At the rev-vdW-DF2 level, Ni/Si-terminated NiSi(010) with one Si atom 5.0 Å below the surface replaced by P (c > a > b cell setting) shows a perpendicular height of phosphorus measured from the outermost atoms of the clean surface of -4.99 Å, a Δr(P) relative to the lattice site of 0.03 Å, a nearest P–Ni separation of 2.22 Å, a nearest P–Si separation of 2.69 Å, a partial charge on P from Bader analysis of -0.23 e and a Δr_max (host atoms) of 0.06 Å.
According to PBE0-D3(BJ)//ωB97X-D3(BJ), the gas-phase dissociative electron attachment e⁻ + Si(NMe2)3(OMe) → Si(NMe2)2(OMe)⁻ + NMe2 (remark: not checked against measurements) has an E_th (thermochemical, 0 K) of 3.09 eV.
According to HSE06, Pt on Si's site next to interstitial O in diamond cubic Si in Fd-3m (charge -1, spin 1/2, about Cs symmetry) (remark: sensitive to the k-mesh) has a N↑ − N↓ summed over all O atoms of 0.00 electrons, a N↑ − N↓ summed over all Pt atoms of 0.21 electrons and a N↑ − N↓ summed over all Si atoms of 0.78 electrons.
According to LDA on r²SCAN+rVV10 geometries, the (100) 180° DW in the tetragonal phase of PbTiO3 (with a and b clamped to SrTiO3) (remark: not checked against measurements; may not be converged with the cell's length) has a DW migration barrier (whole wall, one step) of 94.9 mJ/m².